Within HSE06 hybrid DFT, Ag3Cu2NiSn2 in Amm2 is found to have a calculated band-gap energy of 0.0 eV.

Within DFT (PBEsol), Sc2BN3 in C2/m is found to have a calculated band-gap energy of 0.0 eV.

Within rev-vdW-DF2, BaPdSn3 in Fmm2 is found to have a calculated band-gap energy of 0.0 eV.

Within HSE06 hybrid DFT, S2SeY2 in Immm (+6.75% shear strain between [010] and [100]) is found to have a calculated band-gap energy of 2.6 eV.

Bi2CsRbSr2 in P4mm was studied in LC-ωPBE, where its calculated band-gap energy equals 5.2 eV.

SiSn in R-3m (-1% uniaxial strain along [0001]) was studied in LAK, where its calculated band-gap energy equals 0.0 eV.

Within r²SCAN+D4, AgCuF6 in R-3 is found to have a calculated band-gap energy of 1.0 eV.

thortveitite (O7Sc2Si2) in C2/m (at 3 GPa) was studied in EV93, where its calculated band-gap energy equals 4.6 eV.